crystal & space group & case & functional & remark & equilibrium activation energy for diffusion by the Sc vacancy mechanism, relative to its most stable site (Sc-rich limit) [eV] & equilibrium activation energy for diffusion by the Sc vacancy mechanism, relative to its most stable site (Al-rich limit) [eV] \\
\hline
ScAl & Pm-3m & dissolved Si, rich limits set by the pure elements or spontaneous vacancies, ignoring other compounds & RPBE on r²SCAN geometries & the same calculation in r2SCAN missed its lab check; may not be converged with the cell's size; this route is in doubt & 3.95 & 1.35 \\